Relaxed structures from a DFT study of Zn on Ga's site in Ga2O3 (C2/m)

They can include metastable forms and reference structures, such as a clean host or a free molecule. Learned potentials proposed many of the starting structures, and made any amorphous part.

A periodic cell (Ga67O102Zn, charge -1), relaxed in HSE06:
170
Lattice="-3.3507 -4.5598 -11.2842 -1.3888 -12.1593 5.641 -10.8679 6.0797 -5.6454" pbc="T T T"
Ga -13.516 1.518 -15.266
O -13.063 -4.562 -13.497
O -13.066 -1.522 -13.493
O -13.062 1.518 -13.491
Ga -10.182 -3.042 -12.949
Ga -10.181 -0.001 -12.949
O -9.187 -4.559 -12.666
O -9.198 -1.524 -12.656
Ga -13.403 -6.083 -12.338
Ga -13.415 -3.042 -12.337
Ga -13.414 -0.002 -12.334
O -11.517 -6.082 -11.659
O -11.526 -3.039 -11.656
O -11.525 -0.006 -11.651
O -5.384 -4.556 -11.649
O -13.562 -7.602 -10.932
O -7.436 -6.075 -10.929
O -13.573 -4.559 -10.931
O -7.442 -3.043 -10.916
O -13.578 -1.521 -10.926
Ga -11.685 -10.644 -10.245
Ga -11.671 -7.601 -10.237
Ga -5.552 -6.078 -10.231
Ga -11.686 -4.557 -10.248
Ga -5.541 -3.033 -10.243
Ga -11.688 -1.518 -10.244
Ga -11.686 1.521 -10.242
O -9.76 -7.599 -9.907
O -3.635 -6.08 -9.916
O -9.781 -4.552 -9.941
O -9.778 -1.521 -9.915
O -9.784 1.512 -9.905
Ga -8.778 -9.133 -9.615
Ga -8.779 -6.066 -9.618
Ga -8.787 -3.042 -9.618
Ga -8.784 -0.002 -9.627
O -12.031 -12.165 -9.083
O -12.039 -9.129 -9.097
O -5.879 -7.598 -9.075
O -12.039 -6.071 -9.098
O -5.863 -4.547 -9.089
O -12.032 -3.036 -9.086
O -5.879 -1.518 -9.08
O -12.034 0 -9.084
O -12.024 3.043 -9.081
O -8.249 -9.221 -7.893
O -8.248 -5.979 -7.897
O -8.333 -12.176 -7.84
O -8.332 -3.023 -7.847
O -8.331 0.002 -7.85
Ga -5.435 -13.68 -7.305
Ga -5.443 -10.642 -7.306
Ga -11.578 -9.118 -7.316
Ga -5.454 -7.599 -7.285
Ga -11.576 -6.082 -7.317
Ga -5.44 -4.557 -7.307
Ga -11.568 -3.04 -7.312
Ga -5.43 -1.518 -7.305
Ga -11.571 0.001 -7.312
Ga -11.567 3.04 -7.308
O -4.444 -12.162 -7.021
O -10.59 -10.641 -7.023
O -4.45 -9.123 -7.026
O -10.641 -7.6 -7.043
O -4.448 -6.077 -7.025
O -10.588 -4.558 -7.027
O -4.442 -3.037 -7.018
O -10.584 -1.517 -7.021
O -10.583 1.518 -7.017
O -10.58 4.558 -7.016
Ga -8.671 -13.679 -6.678
Ga -8.664 -10.626 -6.688
Zn -8.655 -7.599 -6.749
Ga -8.661 -4.574 -6.692
Ga -2.537 -3.041 -6.684
Ga -8.668 -1.52 -6.689
Ga -8.668 1.519 -6.692
O -6.771 -13.69 -6.004
O -6.757 -10.673 -5.996
O -12.916 -9.131 -6.002
O -12.914 -6.068 -6.002
O -6.756 -4.527 -6
O -6.771 -1.506 -6.009
O -6.775 1.52 -6.006
O -6.708 -7.6 -5.936
O -8.829 -12.186 -5.275
O -2.707 -4.562 -5.278
O -8.826 -3.015 -5.284
O -2.696 -1.517 -5.277
O -8.83 0.004 -5.283
O -8.831 3.035 -5.281
O -8.812 -9.225 -5.241
O -8.811 -5.976 -5.244
Ga -6.933 -12.153 -4.598
Ga -6.954 -9.11 -4.606
Ga -13.055 -7.6 -4.604
Ga -6.955 -6.089 -4.607
Ga -6.935 -3.044 -4.603
Ga -6.937 -0.002 -4.602
Ga -6.944 3.038 -4.599
O -5.015 -15.197 -4.272
O -5.015 -12.167 -4.266
O -5.029 -9.126 -4.25
O -11.146 -7.602 -4.27
O -5.031 -6.072 -4.252
O -11.167 -4.556 -4.266
O -5.02 -3.028 -4.268
O -11.155 -1.524 -4.278
O -5.025 0.005 -4.267
O -11.156 1.518 -4.279
Ga -4.024 -13.681 -3.978
Ga -4.041 -10.641 -3.976
Ga -10.159 -9.132 -3.993
Ga -4.055 -7.598 -3.981
Ga -10.156 -6.073 -3.995
Ga -4.046 -4.555 -3.976
Ga -10.165 -3.044 -3.991
Ga -4.032 -1.513 -3.977
Ga -10.172 -0.003 -3.986
Ga -10.172 3.038 -3.983
O -7.255 -10.648 -3.427
O -7.304 -7.599 -3.42
O -7.256 -4.549 -3.432
O -7.275 -1.518 -3.443
O -7.283 1.517 -3.441
O -3.575 -13.68 -2.201
O -3.584 -10.639 -2.199
O -9.727 -9.124 -2.206
O -3.587 -7.597 -2.203
O -9.723 -6.08 -2.208
O -3.581 -4.553 -2.203
O -9.712 -3.042 -2.214
O -3.579 -1.516 -2.203
O -3.587 1.52 -2.198
Ga -6.815 -10.639 -1.659
Ga -6.826 -7.597 -1.66
Ga -6.816 -4.557 -1.662
Ga -6.823 -1.52 -1.668
O -5.829 -12.16 -1.362
O -5.836 -9.116 -1.358
O -5.834 -6.08 -1.369
O -11.964 -4.56 -1.377
O -5.832 -3.034 -1.368
Ga -10.056 -7.601 -1.058
Ga -10.05 -4.561 -1.054
Ga -3.922 -12.159 -1.041
Ga -3.927 -9.115 -1.044
Ga -3.925 -6.075 -1.045
Ga -3.922 -3.036 -1.041
Ga -3.924 0 -1.04
O -2.04 -9.114 -0.364
O -8.171 -7.605 -0.366
O -2.039 -6.08 -0.366
O -8.163 -4.559 -0.371
O -2.035 -3.038 -0.36
O -4.092 -10.632 0.369
O -4.091 -7.597 0.37
O -10.219 -6.085 0.355
O -4.087 -4.558 0.357
Ga -2.202 -10.641 1.047
Ga -2.199 -7.603 1.043
Ga -2.205 -4.559 1.054
O -6.423 -9.118 1.376
O -6.429 -6.088 1.35
Ga -5.431 -10.633 1.668
Ga -5.433 -7.596 1.671
O -2.542 -12.163 2.205
O -2.545 -9.12 2.206
O -2.519 -6.089 2.197
Ga -2.083 -12.159 3.978

A periodic cell (Ga67O102Zn, net moment 1 μB), relaxed in HSE06:
170
Lattice="-3.3507 -4.5598 -11.2842 -1.3888 -12.1593 5.641 -10.8679 6.0797 -5.6454" pbc="T T T"
Ga -13.517 1.519 -15.27
O -13.073 -4.559 -13.506
O -13.062 -1.528 -13.493
O -13.07 1.515 -13.494
Ga -10.177 -0.003 -12.955
Ga -10.182 -3.042 -12.948
O -9.192 -1.524 -12.659
O -9.192 -4.557 -12.638
Ga -13.407 -6.084 -12.353
Ga -13.413 -3.046 -12.335
Ga -13.398 -0.005 -12.335
O -11.526 -6.083 -11.698
O -11.515 -0.007 -11.653
O -5.392 -4.558 -11.636
O -11.518 -3.047 -11.644
O -13.578 -7.61 -10.955
O -7.447 -6.074 -10.913
O -13.585 -4.547 -10.946
O -7.442 -3.042 -10.915
O -13.563 -1.527 -10.92
Ga -11.697 -4.579 -10.258
Ga -11.688 -10.632 -10.24
Ga -11.686 -7.592 -10.238
Ga -5.557 -6.078 -10.234
Ga -5.548 -3.04 -10.235
Ga -11.677 -1.519 -10.248
Ga -11.679 1.528 -10.249
O -9.765 -7.606 -9.921
O -3.644 -6.079 -9.908
O -9.788 -4.559 -9.862
O -9.769 -1.521 -9.912
O -9.769 1.519 -9.918
Ga -8.779 -9.122 -9.619
Ga -8.795 -6.083 -9.617
Ga -8.786 -3.042 -9.627
Ga -8.781 0.001 -9.63
O -12.052 -6.074 -9.165
O -12.036 -12.155 -9.086
O -12.028 -9.121 -9.084
O -5.899 -7.597 -9.081
O -5.89 -4.558 -9.073
O -12.011 -3.05 -9.076
O -5.891 -1.524 -9.078
O -12.019 0.002 -9.088
O -12.021 3.047 -9.087
O -8.314 -12.169 -7.852
O -8.281 -9.137 -7.856
O -8.331 0 -7.852
O -8.341 -6.06 -7.84
O -8.357 -3.052 -7.841
Ga -5.439 -10.641 -7.306
Ga -11.539 -9.118 -7.306
Ga -5.444 -7.603 -7.305
Zn -11.657 -6.153 -7.324
Ga -5.397 -4.562 -7.31
Ga -11.634 -2.979 -7.305
Ga -5.425 -1.52 -7.305
Ga -11.568 0.02 -7.312
Ga -11.571 3.048 -7.312
O -4.45 -12.162 -7.027
O -10.566 -10.657 -7.025
O -4.455 -9.12 -7.022
O -10.525 -7.658 -6.991
O -4.44 -6.093 -7.013
O -4.435 -3.037 -7.017
O -10.586 -1.507 -7.018
O -10.578 1.531 -7.02
O -10.579 4.56 -7.006
O -10.587 -4.505 -6.855
Ga -8.668 -13.68 -6.687
Ga -8.659 -10.644 -6.693
Ga -8.673 -7.614 -6.701
Ga -8.567 -4.562 -6.66
Ga -2.523 -3.038 -6.689
Ga -8.665 -1.514 -6.692
Ga -8.667 1.526 -6.697
O -6.775 -13.687 -6.008
O -6.772 -10.652 -6.003
O -12.903 -9.127 -6.015
O -6.781 -7.599 -6.007
O -6.732 -4.555 -6.002
O -6.773 -1.519 -6.015
O -6.783 1.52 -6.008
O -12.989 -6.076 -5.932
O -8.825 -12.17 -5.282
O -8.813 -9.14 -5.271
O -8.797 -6.064 -5.281
O -2.698 -4.569 -5.282
O -8.797 -3.033 -5.283
O -2.721 -1.543 -5.273
O -8.832 -0.002 -5.288
O -8.833 3.038 -5.284
Ga -6.935 -12.164 -4.598
Ga -6.941 -9.127 -4.594
Ga -13.08 -7.583 -4.607
Ga -6.924 -6.089 -4.585
Ga -6.919 -3.033 -4.587
Ga -6.945 0.004 -4.605
Ga -6.957 3.045 -4.597
O -11.113 -4.553 -4.493
O -5.023 -15.199 -4.28
O -5.024 -12.165 -4.273
O -5.031 -9.122 -4.27
O -11.161 -7.598 -4.266
O -5.02 -6.084 -4.267
O -5.022 -3.043 -4.263
O -11.156 -1.519 -4.296
O -5.039 -0.002 -4.26
O -11.163 1.525 -4.281
Ga -4.028 -13.681 -3.986
Ga -4.039 -10.644 -3.981
Ga -10.171 -9.119 -3.993
Ga -4.038 -7.607 -3.979
Ga -10.16 -6.09 -4.02
Ga -4.031 -4.562 -3.979
Ga -10.156 -3.026 -4.013
Ga -4.043 -1.519 -3.973
Ga -10.178 0.006 -3.993
Ga -10.173 3.041 -3.983
O -7.277 -10.649 -3.436
O -7.284 -7.602 -3.438
O -7.269 -4.559 -3.44
O -7.277 -1.516 -3.447
O -7.287 1.519 -3.439
O -3.586 -13.679 -2.209
O -3.602 -10.633 -2.201
O -9.715 -9.115 -2.214
O -3.586 -7.603 -2.202
O -9.739 -6.064 -2.238
O -3.58 -4.56 -2.204
O -9.737 -3.054 -2.242
O -3.589 -1.515 -2.198
O -3.594 1.521 -2.2
Ga -6.828 -10.642 -1.662
Ga -6.835 -7.593 -1.662
Ga -6.822 -4.556 -1.662
Ga -6.818 -1.518 -1.675
O -5.836 -12.158 -1.366
O -5.857 -9.114 -1.371
O -5.838 -6.079 -1.375
O -11.959 -4.56 -1.405
O -5.832 -3.038 -1.379
Ga -10.059 -7.593 -1.063
Ga -10.054 -4.558 -1.053
Ga -3.926 -12.162 -1.045
Ga -3.958 -9.118 -1.042
Ga -3.927 -6.079 -1.047
Ga -3.926 -3.039 -1.044
Ga -3.929 0.001 -1.04
O -2.069 -9.109 -0.365
O -8.18 -7.589 -0.373
O -2.04 -6.079 -0.367
O -8.17 -4.559 -0.375
O -2.042 -3.035 -0.364
O -10.223 -6.079 0.347
O -4.133 -10.607 0.372
O -4.098 -7.594 0.368
O -4.09 -4.56 0.36
Ga -2.252 -10.664 1.027
Ga -2.209 -7.601 1.046
Ga -2.207 -4.559 1.045
O -6.441 -9.109 1.376
O -6.425 -6.077 1.369
Ga -5.46 -10.631 1.672
Ga -5.441 -7.596 1.663
O -2.537 -12.15 2.232
O -2.504 -9.138 2.192
O -2.536 -6.084 2.2
Ga -2.087 -12.16 3.998
Ga -2.086 -9.122 3.978

A periodic cell (Ga67O102Zn, charge -1), relaxed in HSE06:
170
Lattice="-3.3507 -4.5598 -11.2842 -1.3888 -12.1593 5.641 -10.8679 6.0797 -5.6454" pbc="T T T"
Ga -13.523 1.52 -15.269
O -13.066 -4.563 -13.507
O -13.069 -1.516 -13.507
O -13.071 1.518 -13.493
Ga -10.17 -3.035 -12.956
Ga -10.178 0.002 -12.944
O -9.186 -4.558 -12.66
O -9.184 -1.514 -12.659
Ga -13.403 -6.076 -12.34
Ga -13.395 -3.042 -12.347
Ga -13.409 -0.005 -12.334
O -5.389 -4.558 -11.651
O -11.52 -3.037 -11.692
O -11.519 0.004 -11.651
O -11.519 -6.081 -11.647
O -13.57 -7.604 -10.923
O -7.439 -6.08 -10.922
O -13.577 -4.574 -10.948
O -7.445 -3.04 -10.915
O -13.58 -1.504 -10.95
Ga -11.682 -10.634 -10.239
Ga -11.684 -7.589 -10.234
Ga -5.551 -6.085 -10.243
Ga -11.689 -4.543 -10.224
Ga -5.558 -3.04 -10.235
Ga -11.688 -1.532 -10.226
Ga -11.682 1.517 -10.239
O -9.768 -7.597 -9.909
O -3.64 -6.079 -9.923
O -9.763 -4.564 -9.918
O -9.762 -1.513 -9.919
O -9.766 1.522 -9.914
Ga -8.778 -9.115 -9.619
Ga -8.777 -6.078 -9.613
Ga -8.793 -3.039 -9.608
Ga -8.777 0.002 -9.615
O -12.06 -3.037 -9.158
O -12.019 -12.155 -9.081
O -12.027 -9.116 -9.081
O -5.881 -7.608 -9.089
O -12.027 -6.081 -9.077
O -5.888 -4.564 -9.085
O -5.888 -1.519 -9.079
O -12.025 0.007 -9.082
O -12.02 3.046 -9.089
O -8.274 -6.099 -7.852
O -8.284 -3.04 -7.85
O -8.273 0.021 -7.856
O -8.329 -12.156 -7.84
O -8.317 -9.123 -7.846
Ga -5.436 -13.682 -7.291
Ga -5.432 -10.644 -7.312
Ga -11.565 -9.117 -7.306
Ga -5.435 -7.605 -7.311
Ga -11.544 -6.064 -7.3
Ga -5.449 -4.563 -7.306
Zn -11.566 -3.039 -7.303
Ga -5.446 -1.522 -7.302
Ga -11.542 -0.012 -7.304
Ga -11.562 3.042 -7.315
O -4.449 -12.163 -7.007
O -10.577 -10.638 -7.015
O -4.444 -9.123 -7.026
O -10.569 -7.609 -7.02
O -4.455 -6.079 -7.024
O -10.516 -4.62 -6.989
O -4.459 -3.044 -7.015
O -10.515 -1.457 -6.994
O -10.567 1.533 -7.027
O -10.576 4.564 -7.022
Ga -8.666 -13.678 -6.682
Ga -8.663 -10.638 -6.683
Ga -8.661 -7.6 -6.687
Ga -8.67 -4.565 -6.699
Ga -2.544 -3.043 -6.685
Ga -8.67 -1.514 -6.703
Ga -8.658 1.523 -6.695
O -6.78 -13.681 -5.995
O -6.77 -10.642 -6.007
O -12.908 -9.123 -6.011
O -6.766 -7.614 -6.003
O -12.908 -6.092 -6.011
O -6.78 -4.567 -6.001
O -6.781 -1.515 -6.001
O -6.766 1.535 -6.008
O -8.824 -12.155 -5.276
O -8.822 -9.126 -5.277
O -8.81 -6.109 -5.263
O -2.706 -4.556 -5.28
O -8.816 -3.041 -5.269
O -2.707 -1.529 -5.278
O -8.811 0.027 -5.272
O -8.824 3.05 -5.286
Ga -6.935 -12.158 -4.593
Ga -6.926 -9.12 -4.599
Ga -13.069 -7.591 -4.608
Ga -6.937 -6.084 -4.591
Ga -6.951 -3.039 -4.594
Ga -6.944 0.003 -4.596
Ga -6.936 3.046 -4.602
O -5.032 -15.2 -4.269
O -5.024 -12.159 -4.268
O -5.014 -9.122 -4.275
O -11.156 -7.6 -4.274
O -5.025 -6.083 -4.271
O -5.036 -3.04 -4.27
O -11.166 -1.522 -4.257
O -5.037 -0.002 -4.264
O -11.155 1.518 -4.286
O -11.166 -4.562 -4.249
Ga -4.041 -13.681 -3.979
Ga -4.025 -10.641 -3.982
Ga -10.167 -9.118 -3.984
Ga -4.027 -7.602 -3.982
Ga -10.169 -6.077 -3.989
Ga -4.046 -4.559 -3.981
Ga -10.175 -3.041 -3.998
Ga -4.046 -1.52 -3.98
Ga -10.171 -0.006 -3.999
Ga -10.17 3.038 -3.995
O -7.264 -10.635 -3.439
O -7.263 -7.607 -3.431
O -7.275 -4.563 -3.433
O -7.28 -1.517 -3.432
O -7.27 1.529 -3.445
O -3.596 -13.686 -2.203
O -3.595 -10.647 -2.203
O -9.706 -9.111 -2.211
O -3.595 -7.595 -2.204
O -9.712 -6.077 -2.209
O -3.595 -4.555 -2.206
O -9.716 -3.039 -2.213
O -3.589 -1.518 -2.205
O -3.595 1.52 -2.198
Ga -6.812 -10.637 -1.662
Ga -6.808 -7.602 -1.657
Ga -6.825 -4.557 -1.659
Ga -6.829 -1.515 -1.657
O -5.842 -12.167 -1.372
O -5.823 -9.12 -1.364
O -5.837 -6.073 -1.368
O -11.965 -4.562 -1.362
O -5.839 -3.035 -1.369
Ga -10.051 -7.595 -1.052
Ga -10.052 -4.555 -1.054
Ga -3.926 -12.161 -1.043
Ga -3.899 -9.121 -1.042
Ga -3.921 -6.08 -1.044
Ga -3.926 -3.038 -1.046
Ga -3.929 0.001 -1.041
O -8.159 -7.594 -0.365
O -2.038 -6.068 -0.37
O -8.167 -4.557 -0.363
O -2.036 -3.036 -0.371
O -2.101 -9.121 -0.28
O -4.114 -10.671 0.367
O -4.111 -7.567 0.368
O -10.216 -6.08 0.361
O -4.091 -4.549 0.364
Ga -2.212 -10.618 1.039
Ga -2.212 -7.625 1.04
Ga -2.198 -4.573 1.036
O -6.416 -9.113 1.379
O -6.424 -6.07 1.381
Ga -5.437 -10.64 1.667
Ga -5.433 -7.591 1.669
O -2.544 -12.155 2.2
O -2.577 -9.122 2.241
O -2.54 -6.087 2.199
Ga -2.087 -12.156 3.972
